Q: What does GGA-PBEsol give for GdOH in R-3m (on the lattice of AcOH)?
A: The computed band gap is 1.72 eV.

Q: What does GGA-PBEsol give for Co7Sn in Fm-3m?
A: The energy of formation is 0.11 eV per atom.